Q: What does r²SCAN+rVV10 give for KNa2Ni2N2 (P4/mbm)?
A: The volume is 17.0 Å³/atom.

Q: What does HSE06 give for LiTlCdO3 (Imm2)?
A: The calculated least direct gap is 1.60 eV.

Q: What does r²SCAN, from the optical spectrum give for SrBiI (I4/mmm)?
A: The plasma energy of the free electrons is 4.18 eV.

Q: What does r2SCAN give for β-PdCu?
A: The phonon-limited resistivity at 300 K along the best direction in r2SCAN is 3.71 μΩ cm.